DFT results

When NiSi2 in Fm-3m is calculated with PBEsol on rescaled r2SCAN geometries (remark: not checked against measurements), the bulk Sharvin conductance per unit area in the [110] direction at 300 K is 0.584 ×10¹⁵ S/m².

When tungsten disilicide in #139 is calculated with PBEsol on rescaled r2SCAN geometries (remark: not checked against measurements), the bulk Sharvin conductance per unit area in the [100] direction at 300 K is 0.136 ×10¹⁵ S/m².

When rhodium in #225 is calculated with RPBE on rescaled r2SCAN geometries (remark: not checked against measurements), the bulk Sharvin conductance per unit area in the [1$\bar{2}$1] direction at 300 K is 2.26 ×10¹⁵ S/m².

When aluminum in #225 is calculated with RPBE on rescaled r2SCAN geometries (remark: not checked against measurements), the bulk Sharvin conductance per unit area in the [100] direction at 300 K is 1.53 ×10¹⁵ S/m².